DFT results

Crystal; Space group; System; Method; HSE06 acceptor ionisation energy of the defect, measured from the top of the valence band [eV]; Energy distance from the anion vacancy's deepest charge transition level to the closer band edge with the HSE06 hybrid functional [eV]
monoclinic Ge1 S1 Se1; Pc; S-site vacancy; the study of a defect in HSE06 (with r2SCAN+rVV10's lattice and size correction); 2.04; 0.56